Calculated properties

PET-MAD-S 1.6 (machine-learned potential) predicts that MgTe [F-43m] (+2% uniaxial strain along [001]) has an E_strain of 1.004 meV atom⁻¹ and a tension-positive uniaxial stress of 0.442 GPa.
LDA predicts that Ge5S2Se2Te [R3m] has an average volume per atom of 21.3 Å³/atom.
GGA-PBEsol predicts that BiSb3In4O12 [Pm] has an average ε_∞ of 6.312 and a zero-frequency electronic refractive index (directional average) of 2.512.
LDA gives Mg3BeTe4 [I-42m] an average ε_∞ of 6.121, a zero-frequency electronic refractive index (directional average) of 2.474 and a double refraction (n_e − n_o) of -0.011.
r²SCAN gives Mg3Pb4S7 [R-3m] (+0.75% uniaxial strain along [0001]) an average transverse strain of -0.244 %.
r²SCAN gives Y6Ge3Se2S [C2/m] (+1.5% (001) biaxial strain, out-of-plane dimension fixed) a calculated E_g of 0.00 eV.
HSE predicts that TlKS [P3m1] has a K_0 of 15 GPa.
GGA-PBEsol gives PdPt4La [F-43m] a direction-averaged Drude plasma frequency of 3.866 eV, an orientation-averaged ρλ product of 17.43 10⁻¹⁶ Ω m², a Poisson's ratio (Voigt–Reuss–Hill average) of 0.325, a polycrystalline P-wave velocity of 4.268 km/s, a speed of sound (shear waves, polycrystal) of 2.175 km/s and a θ_D from elastic constants of 278.0 K.
HSE12 predicts that SnCu4GeS6 [Cm] has a mixing energy relative to Cu2GeS3 and Cu2SnS3 in the Imm2 structure of 1.718 meV atom⁻¹.
SOGGA predicts that CdZn3Sr2Ge2Si2 [C2] has a ΔE_f of -0.34 eV per atom.
HSE predicts that CsCl-type potassium hydride ((001) biaxial strain, ε = +2.4%) has a calculated E_g of 3.07 eV.
optB88-vdW predicts that galena (lead monosulfide) [Fm-3m] (uniaxial strain ∥ [110]: +1%) has a lowest optical-branch frequency at the BZ center (negative for an imaginary mode) of 19.28 cm-1.